Simulation summary

[DFT-PBEsol] (001) fcc La surface [#225], 10.2 Å film: E_surf = 0.9 J/m2
[DFT-PBE] (11-20) PtSeTe surface [#164], 7.8 Å film: E_surf = 0.7 J/m2
[PET-OMat-S (machine-learned potential)] NiCu5 [C2/m], (010) surface, 15.1 Å film: E_surf = 1.8 J/m2
[PET-MAD-S 1.6 (machine-learned potential)] AgCuPdSn [Pmn21], (100) surface, 6.8 Å film: E_surf = 1.0 J/m2
[r²SCAN+D3(BJ)] AlCu [R-3m], (10-10) surface, 6.4 Å film (remark: doubtful: it includes the strain energy of another functional's geometry): E_surf = 1.4 J/m2
[DFT-PBEsol] (111) NiSi2 surface [#225], 15.6 Å film: E_surf = 1.2 J/m2
[DFT (LDA)] (11-20) wurtzite GaP surface, 7.7 Å film: E_surf = 0.9 J/m2; vs experimental value: GaP (F-43m): surface energy 1.5 J/m² (single crystal, (110) face, indentation bend fracture)
[PET-MAD-S 1.6 (machine-learned potential)] (110) HP3-SiS2 surface, 9.7 Å film: E_surf = 0.7 J/m2
[DFT-PBE] (11-20) SnGe2SeTe2 surface [#156], 6.2 Å film (remark: doubtful: it includes the strain energy of another functional's geometry): E_surf = 0.3 J/m2
[PET-MAD-S 1.6 (machine-learned potential)] (11-20) Ga2Al3As5 surface [#8], 8.0 Å film: E_surf = 0.8 J/m2
[r²SCAN+SOC] (11-20) AuPdSn2 surface [#164], 4.2 Å film (remark: doubtful: it includes the strain energy of another functional's geometry): E_surf = 0.7 J/m2
[DFT (r2SCAN)] (110) rutile HfO2 surface [#136], 6.9 Å film: E_surf = 1.0 J/m2
[PET-OMAD-S (machine-learned potential)] (001) NaTl-type NaIn surface, 3.7 Å film: E_surf = 0.4 J/m2
[DFT-PBE] (110) MgCdS2 surface [#123], 13.3 Å film (remark: doubtful: it includes the strain energy of another functional's geometry): E_surf = 0.3 J/m2
[DFT-PBEsol] (101) Ta2Si surface [#140], 7.8 Å film: E_surf = 2.9 J/m2
[DFT (r2SCAN)] (100) Al2Cu surface [#12], 13.4 Å film (remark: doubtful: it includes the strain energy of another functional's geometry): E_surf = 0.9 J/m2
[DFT (LDA)] (110) NbTaMo2 surface [#225], 9.0 Å film (remark: doubtful: it includes the strain energy of another functional's geometry): E_surf = 3.0 J/m2
[MEAM (force field)] (001) B1 TiC surface, 6.5 Å film: E_surf = 3.0 J/m2; vs experimental value: TiC (Fm-3m): mean surface energy 1.19 J/m² (face)
[DFT-PBEsol] Hf5C2N3 [I4/mmm], (110) surface, 4.5 Å film: E_surf = 1.9 J/m2
[EAM (force field)] (010) ZrGa2-type TiAl2 surface, 18.2 Å film: E_surf = 1.1 J/m2
[revPBE] (010) Ta2O5 surface [#65], 19.7 Å film (remark: doubtful: it includes the strain energy of another functional's geometry): E_surf = 0.5 J/m2
[SevenNet-0 (machine-learned potential)] (001) IrO2 surface [#205], 4.9 Å film: E_surf = 0.9 J/m2
[DFT (r2SCAN)] (100) GeSiN2O surface [#4], 9.6 Å film (remark: doubtful: it includes the strain energy of another functional's geometry): E_surf = 1.8 J/m2
[DFT-PBE] (001) CoNiAs2 surface [#58], 7.2 Å film: E_surf = 1.0 J/m2
[MACE-MPA-0 (machine-learned potential)] (001) ZrSi2-type HfSi2 surface, 5.5 Å film: E_surf = 1.9 J/m2
[PET-OMat-S (machine-learned potential)] (100) PtNiGeSi surface [#31], 3.5 Å film: E_surf = 1.0 J/m2
[DFT-PBE] (100) AgCuAu2Sn2 surface [#71], 8.1 Å film: E_surf = 0.6 J/m2
[DFT-PBEsol] (100) tetragonal ZrO2 surface, 9.0 Å film: E_surf = 1.5 J/m2; vs experimental value: ZrO2 (tetragonal, P42/nmc): mean surface energy 0.9 J/m² (nanostructure, surface enthalpy, nanocrystalline samples, area from XRD crystallite size, oxide melt solution calorimetry)
[PET-OMat-S (machine-learned potential)] LuZr [Cm], (010) surface, 6.6 Å film: E_surf = 1.2 J/m2
[DFT (LDA)] (001) B1 BaO surface, 8.2 Å film (remark: doubtful: it includes the strain energy of another functional's geometry): E_surf = 0.5 J/m2
[PET-OMat-S (machine-learned potential)] (0001) 4H-Ag surface, 4.7 Å film: E_surf = 0.7 J/m2; vs experimental value: Ag (Fm-3m): mean surface energy 1.14 J/m²
[PBE+rVV10L] (100) alpha-LiFeO2-type LiInO2 surface, 4.3 Å film (remark: doubtful: it includes the strain energy of another functional's geometry): E_surf = 0.8 J/m2